First-principles data

With AM05, we obtain for monoclinic Y6AsBi3Sb2 [C2] a density of electronic states g(E) within roughly 0.4 eV on either side of the Fermi level of 0.177 states/eV per atom.